DFT results

compound, space group, case, theory, strain-induced change in total energy [meV atom⁻¹], average in-plane stress (σ_xx + σ_yy)/2 (tensile > 0) [GPa]
Sr₃Al₂O₆, "I4/mmm, no. 139", under biaxial strain of -0.8% in the (001) plane, rigid-ion Morse (force field), 1.456, -2.265
ordered AlP₀.₈Sb₀.₂, "I4̄, no. 82", under biaxial strain of -1.5% in the (001) plane, PET-OMAD-S (machine-learned potential), 3.355, -1.676